Simulation summary

YRuPdSi2 in No. 119 / HSEsol / electronic density of states near the Fermi level (within about 0.4 eV) 0.307 states/eV per atom
Sr3PtAl3Sn2 in No. 189 / r²SCAN / electronic density of states near the Fermi level (within about 0.4 eV) 0.426 states/eV per atom
Y3PdAuAgIn3 in No. 143, neutral In on the Y site, 27-atom supercell / GAM / electronic density of states near the Fermi level (within about 0.4 eV) 0.508 states/eV per atom
PdAu7 in No. 225 / r²SCAN / electronic density of states near the Fermi level (within about 0.4 eV) 0.284 states/eV per atom
Zr3Ta2Ge3 in No. 193, neutral missing Zr atom, 32-atom supercell / r²SCAN / electronic density of states near the Fermi level (within about 0.4 eV) 0.450 states/eV per atom
CaMgIn in No. 139, neutral interstitial O, 30-atom supercell / HISS / electronic density of states near the Fermi level (within about 0.4 eV) 0.503 states/eV per atom
IrAl2O6 in P42/mnm, Hg substituting for Al, 1 in 8 / GGA-PBEsol / electronic density of states near the Fermi level (within about 0.4 eV) 0.439 states/eV per atom
NbSi4C5 in No. 156, neutral missing C atom (site 5 of 5), 70-atom supercell / GGA-PBEsol / electronic density of states near the Fermi level (within about 0.4 eV) 0.278 states/eV per atom
Y2HfIr3 in No. 123 / HISS / electronic density of states near the Fermi level (within about 0.4 eV) 0.293 states/eV per atom
Ti3Ta2C4 in C2/m, Mo substituting for Ta, 1 in 6 / LDA / electronic density of states near the Fermi level (within about 0.4 eV) 0.349 states/eV per atom
Re3P4 in P-1, Fe substituting for Re (11-fold site), 1 in 15 / HSE / electronic density of states near the Fermi level (within about 0.4 eV) 0.291 states/eV per atom
Ca3Mg4Sc in P4/mmm, Ba substituting for Ca (next to 5 Ca, 8 Mg and 1 Sc), 1 in 12 / GGA-PBEsol / electronic density of states near the Fermi level (within about 0.4 eV) 0.924 states/eV per atom
Au4Ag3Bi in Pmma, neutral Au-on-Ag antisite (site 3 of 3), 32-atom cell / r²SCAN+SOC (remark: doubtful) / electronic density of states near the Fermi level (within about 0.4 eV) 0.273 states/eV per atom
W2NCl8 in P-1 / HSE / electronic density of states near the Fermi level (within about 0.4 eV) 0.254 states/eV per atom
Cu2ZnAlSe4 in No. 121, Pb atom occupying an Al lattice site, 1 out of 4 / HSE / electronic density of states near the Fermi level (within about 0.4 eV) 0.373 states/eV per atom
Ba3RuCu2O9 in P-3m1, neutral Ba vacancy (site 1 of 2), 30-atom cell / HSE / electronic density of states near the Fermi level (within about 0.4 eV) 0.258 states/eV per atom / near-EF spin polarization 60.92 % / net spin magnetisation per cell 1.303 Bohr magnetons / maximum spin magnetic moment on a single atom 0.468 Bohr magnetons